According to PBE, orthorhombic SrZrSe3 (Pnma, no. 62) (compare: elements) has a band gap in PBE of 0.18 eV.
At the PBE level, cubic TaZn3 (Pm-3m, no. 221) (compare: unasked) shows a band gap in PBE of 0.00 eV.
According to PBE, trigonal La2SeS2 (P-3m1, no. 164) (compare: structure) has a band gap in PBE of 2.16 eV.
At the PBE level, orthorhombic GeF2 (P212121, no. 19) (compare: mixture) shows a band gap in PBE of 4.04 eV.